[AM05] Cr1 Pt4 V1 [No. 47]: magnetization M = 0.23 Bohr magnetons per atom
[rVV10] Nb2 Re1 S8 Zr1 [No. 156] (remark: doubtful: two programs disagree under rVV10): magnetization M = 0.09 Bohr magnetons per atom
[LDA+U] HfVSi2O7 [C2], at 4.5 GPa: magnetization M = 0.27 Bohr magnetons per atom
[optPBE-vdW] ordered Ta0.5Nb0.5Co2Al3 [No. 139], cell parameters taken from TaNbRh4Al6: magnetization M = 0.06 Bohr magnetons per atom
[DFT-HSE06] Hf3 N4 V1 [No. 47], cell parameters taken from Hf3TiN4: magnetization M = 0.26 Bohr magnetons per atom
[HISS] Ag2 In1 Ni1 [No. 139], cell parameters taken from AuAg2In: magnetization M = 0.24 Bohr magnetons per atom
[DFT-r2SCAN] Co1 Fe1 Re1 [No. 156]: magnetization M = 1.54 Bohr magnetons per atom
[PBEsol+D3(BJ)] CuF3 [C2/m], -0.8% biaxial strain in the (001) plane: magnetization M = 0.00 Bohr magnetons per atom
[mBEEF] Ba2 Er2 O5 [No. 12]: magnetization M = 0.67 Bohr magnetons per atom
[DFT-PBEsol] CsCl-type cobalt monosilicide [No. 221]: magnetization M = 0.25 Bohr magnetons per atom
[LDA+U+SOC] ErMnIr4 [F-43m] (remark: not the ground state): magnetization M = 1.24 Bohr magnetons per atom
[DFT-PBEsol] Co2Si (dicobalt silicide) [No. 189]: magnetization M = 0.53 Bohr magnetons per atom